Task: estimate the r2SCAN result for Zr replacing Y (ZrY) (6-fold site) in Y4As2S3 (space group P-6m2) (1 of 12 replaced).
Answer: a-axis length 8.234 angstrom, unit cell dimension c 3.841 angstrom, average distance from the dopant site to its 6 nearest neighbors 2.574 angstrom and relative change in volume per atom -2.033 %

Q: What does PBEsol+D3(BJ) give for the neutral O vacancy (VO) in α-Li2O (Li-rich limit, 48-atom supercell)?
A: The ΔE_f is 1.13 eV.